DFT results

RbNiAuS2 (C2/m) | r²SCAN+rVV10 | mean atomic volume 23 A^3/atom
TcMnNiO$_{4}$ (Imma, no. 74) | r²SCAN+U | mean atomic volume 11 A^3/atom
Hf2BeAl3 (R-3m) | r²SCAN | mean atomic volume 16 A^3/atom
Ga$_{2}$Ni$_{2}$Ba (I4/mmm, no. 139) | r²SCAN | mean atomic volume 20 A^3/atom